{"formula": "the aqueous cleavage of the Ti-N bond of Ti(OH)3-NHTi(OH)3 (a cluster model of the oxidised surface of a nitride of Ti) by H2O2 (keeping its O-O bond)", "case": "3 further explicit waters, etchant at 1 mol/L, a path on which the metal first binds the new group", "xc": "ωB97M-V/SMD//B3LYP-D4", "remark": "this method missed its lab check; includes the metal's uptake of water; the metal may hold too few waters; forms with a further bridge, which can be much lower, were left out", "electronic energy of the fourth transition state relative to the separated reactants (Ti-N breaks and H transfer) [kJ/mol]": -99.2, "electronic energy change from the isolated reactants to the product complex [kJ mol⁻¹]": -186.2}
{"formula": "Ge–O bond cleavage by H3PO4 in the germanium silicate cluster model GeF3-OSi(OH)3 in aqueous solution", "case": "plus 3 explicit H2O, etchant conc. 1 M, proceeding associatively", "xc": "ωB97M-V/SMD//B3LYP-D4", "remark": "this method missed its lab check", "electronic energy of TS4 (H transfer) relative to the separated reactants [kJ mol⁻¹]": -105.4, "IM4 adduct electronic energy relative to the sum of the isolated reactant energies [kJ mol⁻¹]": -112.6, "electronic energy of transition state 5 (H transfer) vs. separated reactants [kJ mol⁻¹]": -100.3, "electronic energy ΔE of intermediate 5 (adduct) with respect to the free reactants [kJ mol⁻¹]": -102.4, "ΔEel of the sixth saddle point vs. separated reactants, Ge-O breaks [kJ mol⁻¹]": -90.0, "electronic energy change from the isolated reactants to the product complex [kJ mol⁻¹]": -100.2}